Computed values

Task: estimate the r²SCAN+D3(BJ) result for monoclinic Pd2 Pt2 S1 Se1 Te6 [Cm].
Answer: energy of formation -0.4 eV/atom

Q: What does r2SCAN give for orthorhombic Cu1 In1 S1 Te1 [I2₁2₁2₁]?
A: The energy of formation is -0.5 eV/atom.

Q: What does r2SCAN give for hexagonal C3 Mo1 Si2 [P6₃mc]?
A: The energy of formation is 0.0 eV/atom.

Task: estimate the LDA result for orthorhombic Al1 Mo3 [Immm].
Answer: energy of formation -0.1 eV/atom

Q: What does LDA give for Cd5S2Se3 [R-3m]?
A: The energy of formation is -0.5 eV/atom.

Task: estimate the PBEsol result for monoclinic Cu1 Ga2 Li1 S1 Se3 [Cm].
Answer: energy of formation -0.7 eV/atom

Task: estimate the LDA result for cubic Al1 Cl6 Cs2 Li1 [Fm3̄m].
Answer: energy of formation -2.1 eV/atom

Q: What does PET-MAD-S 1.6 (machine-learned potential) give for tetragonal Li2 Se4 Si1 Zn1 [I4̄]?
A: The energy of formation is -1.0 eV/atom.

Q: What does MS-B86bl give for orthorhombic Cu1 Ir1 La1 [Imma] (remark: doubtful: it includes the strain energy of another functional's geometry)?
A: The energy of formation is -0.4 eV/atom.

Task: estimate the TPSS result for orthorhombic Cd2 Hg1 S2 Te1 [Imm2].
Answer: energy of formation -0.4 eV/atom

Q: What does LDA give for cubic Ag4 Cl3 I1 [Pm3̄m]?
A: The energy of formation is -0.4 eV/atom.

Q: What does r2SCAN give for Sr2SbSnP [P21/m]?
A: The energy of formation is -0.9 eV/atom.

Task: estimate the HSE06 result for monoclinic Ga3 Gd1 O6 [C2/m].
Answer: energy of formation -2.3 eV/atom

Task: estimate the HSE06 result for monoclinic Cs3 La3 S3 Se1 Te2 [Cm].
Answer: energy of formation -1.9 eV/atom

Q: What does PBEsol give for monoclinic Ag1 Au3 Ba4 Sb4 [C2]?
A: The energy of formation is -0.9 eV/atom.

Q: What does BEEF-vdW give for tetragonal B1 La1 Ru2 Si2 [P4/mmm]?
A: The energy of formation is -0.6 eV/atom.

Q: What does r2SCAN give for cubic Ir1 Mg1 Mn1 Zr1 [F4̄3m]?
A: The energy of formation is -0.5 eV/atom.

Task: estimate the vdW-DF-C09 result for tetragonal Pt2 Sr1 Zr2 [I4/mmm] (remark: doubtful: it includes the strain energy of another functional's geometry).
Answer: energy of formation -0.8 eV/atom

Q: What does r²SCAN-L give for tetragonal La1 Pd4 Rh2 [I4/mmm]?
A: The energy of formation is -0.4 eV/atom.

Task: estimate the HSE06 result for tetragonal Mg1 N4 W1 Zn2 [I4̄2m] (remark: doubtful: it includes the strain energy of another functional's geometry).
Answer: energy of formation -0.5 eV/atom

Task: estimate the HSE06 result for rhombohedral Na3 S1 Se3 Ta1 [R3m].
Answer: energy of formation -1.1 eV/atom

Q: What does HSE06 give for hexagonal Ga1 Mg7 [P6̄m2] (remark: doubtful: it includes the strain energy of another functional's geometry)?
A: The energy of formation is 0.0 eV/atom.

Q: What does r²SCAN+D3(BJ) give for ZnPSeS2 [C2/m]?
A: The energy of formation is -0.5 eV/atom.

Q: What does PBEsol give for Sn3CSi6 [Cm]?
A: The energy of formation is 0.2 eV/atom.